DFT results

Formula; Theory; Remark; Dissociation energy at 0 K [eV]
the gas-phase dissociation WSF⁻ → WS + F⁻; ωB97M-V//ωB97X-D3(BJ); "not checked against measurements; a ground state's spin is unsure"; 4.76